First-principles data

1. HfTiAsP in P63mc: LDA (VWN) density of states within about 0.2 eV of the Fermi level 0.313 states/eV per atom
2. La-Ir-Zn compound LaIrZn in P-6m2: HSE06 density of states within about 0.2 eV of the Fermi level 0.428 states/eV per atom
3. CsCl-type CoGa: LAK density of states within about 0.2 eV of the Fermi level 0.585 states/eV per atom, mean Fermi velocity 2.431 10⁵ m/s
4. Mg-Ti-Al compound Mg5TiAl2 in C222: HSE06 density of states within about 0.2 eV of the Fermi level 0.379 states/eV per atom, spin polarisation near the Fermi level -22.33 %, largest spin moment on one atom 1.652 μB